| Crystal | Symmetry | Case | Theory | Remark | Result | observed |
|---|---|---|---|---|---|---|
| Ir2Ti | Cmmm, orthorhombic | (100) surface plane, 7.7-Å-thick slab | HSE | doubtful: it includes the strain energy of another functional's geometry | surface energy 3.32 J/m² | - |
| ordered Cs0.4Li0.6I | C2/m, monoclinic | (010) surface plane, 7.0-Å-thick slab | HSE03+SOC | - | computed smallest direct gap 4.052 eV | - |
| Cd2Cl6Mg | C2/m, monoclinic | - | DFT-LDA | - | hole mass (harmonic mean over directions) 1.785 m_e | - |
| HfS4Se2Zr2 | P3m1, trigonal | substitutional Lu on the Hf site (LuHf), 1/4 substitution | r²SCAN+D3(BJ) | doubtful | substitution energy 0.22 eV | - |
| SrRhGa | P4/nmm | - | PET-MAD-S 1.6 (machine-learned potential) | - | elastic constant C44 26.01 GPa; Poisson's ratio (Hill average) 0.185; longitudinal speed of sound in a polycrystal 3.566 km/s; transverse speed of sound in a polycrystal 2.217 km/s; elastic Debye temperature 252.1 K | - |
| In2Ga6As6BiP | Pm | - | PET-OMat-S (machine-learned potential) | - | transverse speed of sound in a polycrystal 2.320 km/s; elastic Debye temperature 259.5 K | - |
| Cu | R-3m | (10-11) surface, 10.8 Å film | r²SCAN+D3(BJ) | - | density of states within about 0.2 eV of the Fermi level 0.287 states/eV per atom | - |
| Cl4Cs2Yb | I4/mmm, tetragonal | neutral vacant Cl site (VCl) (next to 1 Yb), 35-site supercell | HISS | - | computed gap between filled and empty levels 0.852 eV; net spin moment of the cell 1 μB; largest spin moment on one atom 0.020 μB | - |
| Ru2WZn | Fm-3m, cubic | - | r²SCAN | - | lattice constant a 6.077 Å | - |
| CrF6La | Fm-3m, cubic | (001) surface plane, 8.4-Å-thick slab | GGA-PBEsol | - | largest spin moment on one atom 2.364 μB | - |
| Mo2RhTi2 | I4/mmm, tetragonal | (110) surface plane, 6.6-Å-thick slab | r²SCAN+SOC | - | work function 4.46 eV | - |
| Bi2O2Sr2Te3 | C2/m, monoclinic | - | HSE | - | computed band gap 1.35 eV | - |
| Co4Mn2Ni8PdPt | I-42m, tetragonal | - | GGA-PBEsol | - | energy of formation 0.00 eV per atom | - |
| Co5Pt7 | Cm, monoclinic | - | r²SCAN | - | density of states within about 0.4 eV of the Fermi level 0.748 states/eV per atom; spin polarisation near the Fermi level -43.52 %; largest spin moment on one atom 2.241 μB | - |
| MoN5TaW3 | P3m1, trigonal | substitutional P on the N site (PN) (site 1 of 5), 1/20 substitution | GAM | - | density of states within about 0.4 eV of the Fermi level 0.456 states/eV per atom | - |
| δ′-Ti2N | I41/amd | - | rev-vdW-DF2 | - | density of states within about 0.4 eV of the Fermi level 0.499 states/eV per atom | - |
| BaHfSe3 | Cmcm, orthorhombic | (001) surface plane, 10.4-Å-thick slab | r²SCAN | - | ionization potential 4.90 eV | - |
| CaGaRhSr | R3m, rhombohedral | (11-20) surface plane, 10.6-Å-thick slab | r²SCAN | - | density of states within about 0.2 eV of the Fermi level 0.659 states/eV per atom | - |
| Cu2Ir7LaY2 | C2/m, monoclinic | substitutional Sc on the Y site (ScY), 1/6 substitution | r²SCAN | - | substitution energy 0.22 eV | - |
| Ag2In3La3Rh | P31m, trigonal | neutral vacant La site (VLa), 27-atom cell, chemical potentials of the pure elements | optB88-vdW | doubtful: it includes the strain energy of another functional's geometry | defect formation energy 2.47 eV | - |
| Ca3Sr4 | - | (110)-oriented film, slab thickness ca. 10 Å, Miller indices {110} in the underlying cubic lattice, Ba substitution at the outermost Ca positions | HSE | - | density of states within about 0.2 eV of the Fermi level 1.157 states/eV per atom | - |
| Ba3In2Pd7 | C2/m, monoclinic | (100) surface plane, 14.0-Å-thick slab | r²SCAN+SOC | - | density of states within about 0.2 eV of the Fermi level 0.478 states/eV per atom | - |
| GeHf2NbSi2Zr3 | Amm2, orthorhombic | - | r²SCAN+rVV10 | doubtful: it includes the strain energy of another functional's geometry | energy of formation -0.66 eV per atom | - |
| CaZnGa3 | - | (100) film, about 8 Å thick, with Sr for the outermost Ca | r²SCAN | - | work function 3.75 eV | - |
| Ga3RhSr | I4mm, tetragonal | - | PET-MAD-S 1.6 (machine-learned potential) | - | lowest optical phonon at the zone centre (negative if imaginary) 73.11 cm⁻¹ | - |
| ordered In0.6Ga0.4P0.4Sb0.6 | R3m, rhombohedral | (11-20) surface plane, 8.6-Å-thick slab | GGA-PBEsol | - | surface energy 0.40 J/m² | - |
| NbPt12Ti3 | P4/mmm, tetragonal | - | r²SCAN | - | density of states within about 0.4 eV of the Fermi level 0.925 states/eV per atom | - |
| zinc-blende BeS | F-43m | - | DFT-LDA | - | computed band gap 2.92 eV | band gap 5.5 eV |
| Zn2TiO4 | Fd-3m | neutral Ti-on-Zn antisite, 28-atom cell | DFT-LDA | - | net spin moment of the cell 2 μB; largest spin moment on one atom 0.909 μB | - |
| PdPt5 | P4/mmm, tetragonal | (110) surface plane, 5.9-Å-thick slab | HSE | - | density of states within about 0.2 eV of the Fermi level 0.898 states/eV per atom | - |
| Ag2Al3Cu7 | Imm2, orthorhombic | (010) surface plane, 11.1-Å-thick slab | r²SCAN+D3(BJ)-ATM | doubtful | density of states within about 0.2 eV of the Fermi level 0.282 states/eV per atom | - |
| Ag3GeMg4 | R-3m, rhombohedral | neutral vacant Mg site (VMg) (14-fold site), 32-atom cell, chemical potentials of the pure elements | r²SCAN | - | defect formation energy 1.17 eV | - |